{"formula": "Li8GeO6", "sg": "P63cm", "xc": "r2SCAN", "electron density of states mass [m_e]": 0.63, "effective density of conduction states at 300 K [per cm³]": 1.2e+19, "distance to the next conduction band [eV]": 0.85, "hole mass [m_e]": 6.7, "hole density of states mass [m_e]": 11, "effective density of valence states at 300 K [per cm³]": 8.7e+20}